DFT results

Q: What does DFT (r2SCAN) give for a Zn atom (bonded to 5 O; 3.98 Å from the defect) at an O vacancy holding two H (charge 0; as two H on metals; the missing O was bonded to 2 In and 1 Ga; nearest metals In at 2.0 Å, Ga at 2.0 Å, In at 2.9 Å, Ga at 3.6 Å and Ga at 3.9 Å) in amorphous InGaZnO4 (a-InGaZnO4) (remark: such values missed their lab check; a learned potential made the glass; includes a lasting rearrangement of the glass)?
A: The electric quadrupole interaction constant C_Q(⁶⁷Zn) is 22.2 MHz and the quadrupolar asymmetry parameter ηQ is 0.69.

Q: What does LAK on r2SCAN geometries give for a Zn atom (bonded to 5 O at 1.95 to 2.23 Å) in amorphous phase of In-Ga-Zn-O with 1:3:6 cation stoichiometry (melt-quench model no. 2, without defects) (remark: such values missed their lab check; a learned potential made the glass)?
A: The electric quadrupole interaction constant C_Q(⁶⁷Zn) is 15.4 MHz.

Q: What does HSE06 on r2SCAN geometries give for a Zn atom (bonded to 4 O at 1.90 to 2.03 Å) (the lower in coupling of 2 such) in amorphous In-Ga-Zn oxide (In:Ga:Zn = 1:1:2) (defect-free, quenched sample 1) (remark: such values missed their lab check; a learned potential made the glass; the sign means little, as η is near 1)?
A: The electric quadrupole interaction constant C_Q(⁶⁷Zn) is 14.4 MHz.

Task: estimate the DFT (r2SCAN) result for a Zn atom (bonded to 4 O; 3.72 Å from the defect) at an O vacancy (charge 0; the missing O was bonded to 2 Ga and 1 Zn; nearest metals Ga at 1.6 Å, Ga at 1.6 Å, Zn at 2.9 Å, Zn at 3.4 Å and Zn at 3.4 Å) in Ga-Zn-O in the amorphous phase (Ga:Zn at. ratio 1:2) (remark: such values missed their lab check; a learned potential made the glass; includes a lasting rearrangement of the glass).
Answer: electric quadrupole interaction constant C_Q(⁶⁷Zn) 18.2 MHz and quadrupolar asymmetry parameter ηQ 0.84

Task: estimate the DFT (r2SCAN) result for a Zn atom (bonded to 4 O at 1.90 to 2.04 Å) (the lower in coupling of 2 such) in amorphous In-Zn oxide (In:Zn = 1:3) (defect-free, quenched sample 2) (remark: such values missed their lab check; a learned potential made the glass).
Answer: electric quadrupole interaction constant C_Q(⁶⁷Zn) 18.1 MHz and quadrupolar asymmetry parameter ηQ 0.67

Task: estimate the LAK on r2SCAN geometries result for a Zn atom (bonded to 4 O at 1.90 to 2.05 Å) in amorphous In-Ga-Zn oxide (In:Ga:Zn = 2:1:1) (defect-free, quenched sample 2) (remark: such values missed their lab check; a learned potential made the glass; the sign means little, as η is near 1).
Answer: electric quadrupole interaction constant C_Q(⁶⁷Zn) 16.1 MHz

Q: What does DFT (r2SCAN) give for a Zn atom (bonded to 5 O at 1.94 to 2.11 Å) in In-Zn-O in the amorphous phase (In:Zn at. ratio 1:2) (melt-quench model no. 1, without defects) (remark: such values missed their lab check; a learned potential made the glass)?
A: The electric quadrupole interaction constant C_Q(⁶⁷Zn) is 10.8 MHz and the quadrupolar asymmetry parameter ηQ is 0.48.

Task: estimate the LAK on r2SCAN geometries result for a Zn atom (bonded to 4 O; 2.77 Å from the defect) at interstitial H (charge -1; as a hydroxyl; nearest metals Zn at 2.3 Å, Ga at 2.5 Å, Ga at 2.5 Å, Zn at 2.6 Å and Zn at 2.8 Å) in amorphous In-Ga-Zn oxide (In:Ga:Zn = 2:1:2) (remark: such values missed their lab check; a learned potential made the glass; metals trap two of the electrons, and in HSE06 such forms are almost never as stable as charge +1).
Answer: electric quadrupole interaction constant C_Q(⁶⁷Zn) 30.2 MHz

Task: estimate the LAK on r2SCAN geometries result for a Zn atom (bonded to 5 O at 2.03 to 2.13 Å) in amorphous phase of In-Ga-Zn-O with 4:2:3 cation stoichiometry (melt-quench model no. 2, without defects) (remark: such values missed their lab check; a learned potential made the glass).
Answer: electric quadrupole interaction constant C_Q(⁶⁷Zn) 6.4 MHz

Task: estimate the DFT (r2SCAN) result for a Zn atom (neighbours O at 1.93, 1.93 and 2.03 Å; H at 1.66 Å; nearest metal Zn at 2.92 Å; 1.66 Å from the defect) at an O vacancy holding two H (charge 0; as two H on metals; the missing O was bonded to 4 Zn; nearest metals Zn at 1.9 Å, Zn at 2.0 Å, Zn at 2.1 Å, Zn at 2.1 Å and Zn at 3.7 Å) in amorphous phase of In-Ga-Zn-O with 1:1:4 cation stoichiometry (remark: such values missed their lab check; a learned potential made the glass; includes a lasting rearrangement of the glass; the sign means little, as η is near 1).
Answer: electric quadrupole interaction constant C_Q(⁶⁷Zn) 9.5 MHz and quadrupolar asymmetry parameter ηQ 0.98

Task: estimate the r2SCAN with semicore states result for a Zn atom (bonded to 5 O at 1.96 to 2.39 Å) in In-Zn-O in the amorphous phase (In:Zn at. ratio 1:5) (melt-quench model no. 2, without defects) (remark: such values missed their lab check; a learned potential made the glass; the sign means little, as η is near 1).
Answer: electric quadrupole interaction constant C_Q(⁶⁷Zn) -14.6 MHz

Q: What does LAK on r2SCAN geometries give for a Zn atom (bonded to 4 O at 1.92 to 2.00 Å) in amorphous phase of In-Ga-Zn-O with 5:1:6 cation stoichiometry (melt-quench model no. 3, without defects) (remark: such values missed their lab check; a learned potential made the glass)?
A: The electric quadrupole interaction constant C_Q(⁶⁷Zn) is 10.9 MHz.

Q: What does LAK on r2SCAN geometries give for a Zn atom (bonded to 4 O at 1.91 to 2.11 Å) in In-Zn-O in the amorphous phase (In:Zn at. ratio 1:1) (melt-quench model no. 1, without defects) (remark: such values missed their lab check; a learned potential made the glass)?
A: The electric quadrupole interaction constant C_Q(⁶⁷Zn) is 30.2 MHz.